DFT results

Calculations on LiRb2S4V (Fddd) with r²SCAN+rVV10 yield a bulk elastic modulus of 19 GPa.

Calculations on Mg3Ga8 (Immm) with r2SCAN yield a Ga 4s contribution to N(EF) in states per eV per Ga atom of 0.068 and a Ga 4p contribution to N(EF) in states per eV per Ga atom of 0.26.

With r2SCAN, we obtain for CuPu2Si2 (C2/m) a Bader partial charge averaged over Pu sites of 1.10 e, a Bader partial charge averaged over Cu sites of -0.39 e and a Bader partial charge averaged over Si sites of -0.91 e.

Calculations on CrF6MoRb (C2/c) with r²SCAN+U yield a total magnetic moment per atom of 0.00 Bohr magnetons per atom.